DFT results

According to RPBE//r2SCAN+rVV10, the etch step H2O2(g) → H2O (near the surface, with no covalent bond to it) + O (on its neighbour Si and the site's own Si), with the surface's Si-Si (the named bond) parted (the first reaction of H2O2 near the Si-Si back bond of (*Si)SiF3; once the site has reacted with 2 HF) on Si(100)-(2×1), with one H on each dimer atom (1.18 nm² cell) (remark: r2SCAN+rVV10 missed its lab check on barriers; another bond may react more easily) has an intrinsic activation energy (relative to the adsorbed reactant) of 0.66 eV, an apparent activation barrier relative to the separated reactants of 0.79 eV, an Eb,rev of 5.64 eV and a largest cumulative energy rise between any state and a later one on the reaction pathway of 0.79 eV.